First-principles data

Within r²SCAN, with a core hole, Nd2PdSi3 in P6/mmm is found to have a mean Pd 3d5/2 binding energy with a core hole of 336.92 eV and a range of the Pd 3d5/2 binding energies over the sites of 0.00 eV.